Simulation summary

linear response in r2SCAN run on MgZr3C2 (P63/mmc) finished: electron-phonon coupling λ = 0.21
DFT (r2SCAN) run on Tb2RhAl3 (R-3m), (11-23) surface plane finished: surface energy = 1.4 J/m2
Boltzmann equation in r2SCAN+rVV10 run on B3 AlSb finished: share of the lattice thermal conductivity that is tunnelling between modes at 300 K by the Boltzmann equation in r2SCAN = 0.56 %, ratio of the best direction's lattice thermal conductivity to the worst's at 300 K by the Boltzmann equation in r2SCAN = 1.00, lattice thermal conductivity in its worst direction at 300 K by the Boltzmann equation in r2SCAN = 56.30 W/(m K), mean width of the phonons, as a share of their frequency, at 300 K by the Boltzmann equation in r2SCAN = 0.18 %, mean lattice thermal conductivity in r2SCAN with dispersion forces at 300 K = 56.3 W/(m K) [experimental value: thermal conductivity = 0.57 W/(cm K) (300 K, lattice part)]
r2SCAN+U run on Fe2Ga2Sb2O9 (Pbam) (remark: without scattering by spins) finished: lattice thermal conductivity along a at 300 K by the Boltzmann equation in r2SCAN+U = 3.61 W/(m K), lattice thermal conductivity along b at 300 K by the Boltzmann equation in r2SCAN+U = 3.81 W/(m K), lattice thermal conductivity along c at 300 K by the Boltzmann equation in r2SCAN+U = 4.59 W/(m K), lattice thermal conductivity in its best direction at 300 K by the Boltzmann equation in r2SCAN+U = 4.59 W/(m K), mean lattice thermal conductivity with one isotope of each element at 300 K by the Boltzmann equation in r2SCAN+U = 4.03 W/(m K)
derived from AMSET without the carriers' screening of phonons (r2SCAN's bands fitted to HSE06's, with spin-orbit coupling), and from the phonons' Boltzmann equation (r2SCAN) run on Zn2Te3O8 (C2/c) finished: peak figure of merit with electrons at 900 K for the lattice scaled from 300 K = 0.223
DFT (r2SCAN) run on Sr2YNbO6 (P21/c) finished: highest vibration at Γ, without the longitudinal shift = 780 cm⁻¹, strongest Raman line between 700 and 1400 cm⁻¹ = 780 cm⁻¹, scattering efficiency of the strongest Raman line between 700 and 1400 cm⁻¹ = 95.2 10⁻⁹ per cm and steradian, share of the strongest Raman line between 700 and 1400 cm⁻¹ in the spectrum's area = 29 %, scattering efficiency of all the Raman lines between 700 and 1400 cm⁻¹, longitudinal ones aside = 95.2 10⁻⁹ per cm and steradian
r2SCAN with independent particles and HSE06's gap, at 589 nm run on CaTi(BO3)2 (R-3) finished: birefringence at 589 nm, if that lies below the direct gap = 0.115, refractive index at 589 nm, if that lies below the direct gap = 1.93
DFT (r2SCAN) run on chalcopyrite LiInTe2 (I-42d) finished: bulk modulus = 26 GPa
DFT (r2SCAN) run on wurtzite InP (P6_3mc) finished: magnetic moment = 0.0 μB/atom
r2SCAN+rVV10 run on NiAsSe (P2_13) finished: magnetic moment = 0.0 μB/atom
r2SCAN+rVV10 run on CrTaO4 (I4_1md) finished: formation energy = -2.9 eV/atom
DFT (r2SCAN) run on Co3Pt8 (C2/m) finished: formation energy = -0.1 eV/atom
DFT (r2SCAN) run on SrNdSi4 (I-4m2) finished: bulk modulus = 72 GPa
hybrid DFT (HSE06) run on Li2BaTe2 (I4/mmm) finished: calculated least direct gap = 2.03 eV, calculated band gap with spin-orbit coupling = 1.83 eV
r2SCANh run on Tl3AuO6 (P-1) finished: magnetic moment = 0.0 μB/atom
G0W0@r2SCAN, with spin-orbit coupling where it matters, at 300 K run on Hg2ZnS3 (Cmc2_1), start: r²SCAN, carriers: electrons finished: density-of-states mass of the electrons by G0W0 = 0.12 mₑ
r2SCAN+rVV10 run on GeBr2F2 (C2/c) finished: bulk modulus = 9 GPa
hybrid DFT (HSE06) run on SrZn2O3 (Immm) finished: complexity factor of the holes in HSE06 = 5.1, hole mass in HSE06, in the lightest direction = 0.45 mₑ, hole mass in HSE06, in the heaviest direction = 5.51 mₑ, least vertical distance from the holes' band to the next, near its edge, in HSE06 = 0.63 eV, assured complexity factor of the holes in HSE06 = 5.1, assured density-of-states mass of the holes in HSE06 = 3.27 mₑ
DFT (r2SCAN) run on berlinite (AlPO4) finished: highest vibration at Γ, without the longitudinal shift = 1232 cm⁻¹, share of the strongest infrared line between 770 and 1250 cm⁻¹ in the strength of all = 35 %, strength of the strongest infrared line between 770 and 1250 cm⁻¹ = 1565 km/mol per formula unit, strength per volume of all the infrared lines between 770 and 1250 cm⁻¹ = 40.01 km/mol per Å³, strongest infrared line between 770 and 1250 cm⁻¹ = 1101 cm⁻¹
r2SCAN+U run on CuAl2O4 (I4_1/amd) finished: shear modulus = 94 GPa, Young's modulus = 245 GPa
r2SCAN+rVV10 run on AsSe2 (C2) finished: calculated band gap = 1.3 eV
hybrid DFT (HSE06) run on ordered In1.5Al0.5O3 (R3) finished: calculated band gap = 3.4 eV
DFT (r2SCAN) run on V6MoMn (R-3m) finished: density = 7.05 g/cm³, energy above competing phases = 37 meV/atom, cohesive energy = 4.68 eV/atom, states at Fermi level = 0.81 per eV per atom
Meep, on r2SCAN with the gap of HSE06 run on TlCu2O2 (Imma) finished: wire-grid extinction ratio at 365 nm = 13.0 dB, wire-grid transmittance at 365 nm = 77 %
a fit to the RPA's screening (on r2SCAN's bands) run on Li3SbO4 (P2/c) finished: inverse range of the screening = 1.41 Å⁻¹
r2SCAN+U run on SrCaCrNbO6 (Pc) finished: formation energy = -3.1 eV/atom
DFT (r2SCAN) run on Sc4GeTe4 (C2/m) finished: volume = 27 Å³/atom
DFT (r2SCAN) run on Ca2Pd2Ge (C2/c) finished: formation energy = -0.8 eV/atom
r2SCAN, from the Fermi surface run on Ti2CoAl8 (P4/mmm) finished: mean plasma frequency = 4.10 eV
DFT (r2SCAN) run on cubic perovskite SrMoO3 finished: ratio of the second-greatest to the greatest of the three principal plasma energies = 0.40, share of sunlight that a flat surface absorbs = 46 %, transmittance of daylight through a film 10 nm thick = 73 %, plasmonic quality −ε1/ε2 at 633 nm = 1.22, reflectance at 633 nm = 66 %, mean ε2 of the transitions between bands from 800 to 2500 nm = 7.0
hybrid DFT (HSE06) run on BaZnOSe (Cmcm) finished: calculated least direct gap = 3.01 eV
r2SCAN+rVV10 run on MgZn2N2 (P-3m1) finished: formation energy = -0.4 eV/atom